DFT results

Formula  Space group  Case  Functional  Calculated band gap [eV]
W2MoO9  Cmmm  -  DFT (PBEsol)  0.2
monoclinic Ge2 Si4 Ta1 W2(010) slab  Cm, #8  4.6 Å slab  DFT (PBEsol)  0.0
cubic ordered Sn₀.₂₅Si₀.₇₅C  P4̄3m, #215  -  DFT (PBE)  1.7
orthorhombic ordered Ge₀.₅Si₀.₅O₂  C222₁, #20  -  HSE06@PBE  5.9